compound & symmetry & case & method & remark & surface energy [J/m²] \\
\hline
Cr1 N4 Ti2 Zr1 & R3m & (11$\bar{2}$0) face, 6.1-Å-thick slab & PBEsol & - & 2.74 \\
La2 Mg3 Pd2 & C2/m & (100) face, 9.6-Å-thick slab & r²SCAN & - & 1.03 \\
Pd1 Rh1 & P3m1 & (11$\bar{2}$0) face, 8.1-Å-thick slab & r²SCAN+SOC & doubtful: it includes the strain energy of another functional's geometry & 2.09 \\
Hg2 Se2 Te3 Zn3 & R3m & (11$\bar{2}$0) face, 4.3-Å-thick slab & HSE06 & - & 0.16 \\
Cu1 La1 Zr1 & Cmcm & (001) face, 9.9-Å-thick slab & PBEsol & - & 1.27 \\
Au2SnSb & R-3m & (11-20) surface, 6.1 Å film & r²SCAN & - & 0.61 \\
Ag2 Au1 In1 & P3m1 & (11$\bar{2}$0) face, 6.0-Å-thick slab & PET-OMAD-S (machine-learned potential) & - & 0.75 \\
CaCu2Si & R-3m & (11-20) surface, 6.1 Å film & LDA & doubtful: it includes the strain energy of another functional's geometry & 1.40 \\
Ag1 Cu5 & P4/mmm & (110) face, 5.6-Å-thick slab & PBEsol & - & 1.60 \\
Al1 La6 Sb2 & P$\bar{6}$2m & (10$\bar{1}$0) face, 7.3-Å-thick slab & PET-OMAD-S (machine-learned potential) & - & 0.70 \\
H1 K1 Sn1 & P2$_1$/m & (010) face, 6.9-Å-thick slab & sX-LDA & doubtful: it includes the strain energy of another functional's geometry & 0.32 \\
Ag2 Au3 In1 & P$\bar{6}$m2 & (11$\bar{2}$0) face, 8.9-Å-thick slab & vdW-DF3-opt1 & doubtful: it includes the strain energy of another functional's geometry & 0.93 \\
Cu1 Mo1 Ti2 & Fm$\bar{3}$m & (110) face, 8.7-Å-thick slab & r²SCAN & - & 2.25 \\
Ca2AlGeAs & P21/m & (010) surface, 4.2 Å film & r²SCAN+rVV10 & - & 1.01 \\
Cu1 In1 Se3 Sr1 & P2$_1$/m & (010) face, 10.1-Å-thick slab & PBEsol & - & 0.51 \\
Nb2 Ta8 Zr1 & C2/m & (001) face, 14.3-Å-thick slab & HSE06 & doubtful: it includes the strain energy of another functional's geometry & 2.63 \\
Ni3Al & Pmmn & (001) surface, 4.3 Å film & r²SCAN & - & 2.10 \\
Ag8 Al1 & I4/mmm & (100) face, 17.1-Å-thick slab & PET-OMAD-S (machine-learned potential) & - & 1.23 \\
Cd1 Pb2 S3 & Imm2 & (100) face, 10.6-Å-thick slab & rev-vdW-DF2 & doubtful: it includes the strain energy of another functional's geometry & 0.58 \\
C1 N2 Nb2 Ti1 & I4/mmm & (110) face, 4.3-Å-thick slab & HSE06 & doubtful: it includes the strain energy of another functional's geometry & 1.47 \\
As1 Nb4 Ni1 & P4/mcc & (101) face, 5.8-Å-thick slab & r²SCAN & - & 2.13 \\
Cd2ZnSSe2 & P3m1 & (11-20) surface, 10.3 Å film & Stillinger-Weber (force field) & - & 0.85 \\
In3 Mg1 Sr1 & I$\bar{4}$m2 & (100) face, 4.7-Å-thick slab & PBEsol & - & 0.72 \\
Ca2 Cu3 Ga1 & P6$_3$/mmc & (10$\bar{1}$0) face, 13.8-Å-thick slab & PBEsol & - & 0.83 \\
H1 K1 Pd1 & Cmcm & (100) face, 13.6-Å-thick slab & HSE06 & - & 0.31 \\
Zr3TiN4 & I4/mmm & (100) surface, 11.2 Å film & PBEsol & - & 1.54 \\
Ag1 Al1 Cd1 Te3 & Cm & (010) face, 11.1-Å-thick slab & HISS+SOC & doubtful: it includes the strain energy of another functional's geometry & 0.27 \\
Al1 Na1 Se2 & I4/mcm & (100) face, 15.1-Å-thick slab & PBEsol & - & 0.20 \\
Cu2PSe4 & I-42m & (101) surface, 9.7 Å film & HSE06 & doubtful: it includes the strain energy of another functional's geometry & 0.17 \\
Ca1 Hg1 O2 & P6$_3$/mmc & (11$\bar{2}$0) face, 3.6-Å-thick slab & SOGGA & doubtful: it includes the strain energy of another functional's geometry & 0.50 \\
Co3 Ir1 Ni1 & R3m & (11$\bar{2}$0) face, 7.7-Å-thick slab & MACE-MPA-0 (machine-learned potential) & - & 2.36 \\
Ba2HgSb2 & Cmc21 & (100) surface, 4.9 Å film & HSE06 & - & 0.48 \\